Calculated properties

the aqueous cleavage of the Si-Si bond of SiF-Si at a corner of a ten-atom cage cut from silicon and capped with H, as on a (111) face (a cluster model of silicon) by F⁻ (3 further explicit waters, etchant at 1 mol/L, associative path) was studied in ωB97M-V/SMD//B3LYP-D4 (remark: this method missed its lab check), where its Gibbs energy of the reactant complex relative to the separated reactants (25 °C) equals 34.8 kJ/mol, its Gibbs energy of the first intermediate relative to the separated reactants (adduct, 25 °C) equals 22.4 kJ/mol, its Gibbs energy of the second intermediate relative to the separated reactants (with the bond broken and a new group on the center, 25 °C) equals 55.3 kJ/mol, its Gibbs energy of the third intermediate relative to the separated reactants (with the bond broken and a new group on the center, 25 °C) equals 59.3 kJ/mol, its Gibbs energy of the fourth transition state relative to the separated reactants (H transfer, 25 °C) equals 60.9 kJ/mol and its Gibbs energy of the product complex relative to the separated reactants (25 °C) equals -74.0 kJ/mol.